Computed values

## NaK5O2Po (space group P4/mmm)
LDA results
direction-averaged hole mass mh (harmonic mean): 1.898 m₀

## BaSrPdAg (space group Amm2), -1% biaxial strain in the (001) plane
MS1 results
near-Fermi-level density of states (DOS, window half-width ≈ 0.2 eV): 0.502 states/eV per atom
avg. Fermi velocity vF: 5.064 10⁵ m/s
E_strained − E_unstrained: 1.082 meV/atom
average in-plane stress (tensile positive): -0.518 GPa

## Sc2S3 (space group R-3)
PBEsol results
cell volume per atom: 21 Å3/atom

## SnSiO4 (space group I-4)
r²SCAN results
cell volume per atom: 18 Å3/atom

## TlScLi2S2Se2 (space group P1), -0.75% uniaxial strain parallel to [010]
DD-r2SCANH results
theoretical direct gap Eg,dir: 3.341 eV

## MoNb2Zr3N6 (space group P3m1)
r2SCAN+SOC results
formation energy per atom: -1.4 eV/atom

## AlGaBP3 (space group P3m1), external pressure of 4 GPa
PBEsol results
remark: without LO-TO splitting
highest Γ-point phonon frequency: 724 1/cm

## Rb3LuCl6 (space group R-3)
HSE06+BSE results
remark: doubtful
binding energy of the lowest zero-momentum exciton: 1.957 eV
lowest bright exciton energy: 4.655 eV
index of refraction n at a wavelength of 589 nm accounting for electron-hole attraction: 1.735

## Be2SSe (space group P-4m2), external pressure of 4 GPa
HSE06 results
cell volume per atom: 15 Å3/atom

## half-Heusler RuNbSb (space group F-43m), under biaxial strain of -3.6% in the (001) plane, other dimensions fixed
v2-sregTM results
theoretical direct gap Eg,dir: 1.435 eV

## Tl2RbKO2 (space group Cm), under biaxial strain of -2.4% in the (010) plane, other dimensions fixed
r2SCAN+D3(BJ) results
lowest optical phonon frequency at Γ (imaginary shown as negative): 55.36 1/cm
average high-frequency dielectric constant: 4.736
isotropically averaged refractive index n(λ → ∞): 2.176

## AuBa2P (space group Fm-3m)
LDA results
compression modulus: 49 GPa

## WNb4 (space group C2/m)
r²SCAN results
near-Fermi-level density of states (DOS, window half-width ≈ 0.2 eV): 1.138 states/eV per atom

## PtNiMo2Ti8 (space group I4/mmm), under biaxial strain of +1.5% in the (100) plane, other dimensions fixed
PBEsol results
average nearest-neighbor distance ⟨dNN⟩: 2.677 Å
minimum distance from Ti to its nearest neighbors: 2.674 Å
distance from Ti to its farthest first-shell neighbor: 3.266 Å

## AlGaNAs (space group P2221), under biaxial strain of +2% in the (010) plane, other dimensions fixed
PBEsol results
remark: doubtful
electron-phonon coupling constant λ: 0.257
300 K electron mean free path: 10.89 nm

## NbO (space group P-6m2)
OFR2 results
formation energy per atom: -1.6 eV/atom
measured: NbO (defect NaCl type, Pm-3m): formation enthalpy = -2.1 eV/atom

## NiZnGaAl (space group F-43m)
PBEsol results
cell volume per atom: 13 Å3/atom

## AlNb3C (space group Pm-3m)
PBEsol results
near-Fermi-level density of states (DOS, window half-width ≈ 0.2 eV): 1.295 states/eV per atom
modulus of rigidity (Hill average): 27.44 GPa
E_VRH: 78.74 GPa
stiffness matrix element C11: 244.8 GPa
stiffness matrix element C12: 179.3 GPa
stiffness matrix element C44: 24.38 GPa

## In2AlGaSe4 (space group Cm)
PET-OMAD-S+D3(BJ) (machine-learned potential) results
remark: doubtful: it relaxed to a cell whose proportions differ from the given one's by over 8%
modulus of rigidity (Hill average): 16.18 GPa
E_VRH: 41.29 GPa
largest normal-mode wavenumber at the simulation cell's Brillouin-zone center: 393.4 1/cm
E_mix (ref. InAlSe2 and InGaSe2, both Cm): 0.419 meV/atom
Hill-averaged Poisson ratio: 0.276
isotropic aggregate VP: 3.051 km/s

## Al2Pt3Mo (space group P4/mmm), lattice parameters set to MoRu3Al2 values
SevenNet-l3i5 (machine-learned potential) results
lowest optical phonon frequency at Γ (imaginary shown as negative): 55.11 1/cm

## Hf2GaSb3 (space group P-4m2)
mBEEF results
formation energy per atom: -0.5 eV/atom

## K2AgSb (space group Cmcm), -2.25% uniaxial strain along [100], other dimensions held
PBEsol results
remark: doubtful
static relative permittivity: 12

## Rh (space group P63/mmc), +2% biaxial strain in the (0001) plane
PBEsol results
e-ph resistivity at 300 K (I ∥ ab): 9.186 μΩ·cm
phonon resistivity ρph parallel to c at T = 300 K: 8.635 μΩ·cm
electron-phonon coupling constant λ: 0.456
300 K electron mean free path: 5.120 nm
measured: unstrained Rh (Fm-3m): electron–phonon coupling constant = 0.27 (empirical, from tunnelling, Tc and specific heat); unstrained Rh (fcc, Fm-3m): resistivity = 4.7 μΩ cm (293 K), resistivity = 4.51 μΩ cm (293 K)

## BaSrMgB2S6 (space group Cm), -1% biaxial strain in the (100) plane
PBEsol results
remark: without LO-TO splitting
highest Γ-point phonon frequency: 866 1/cm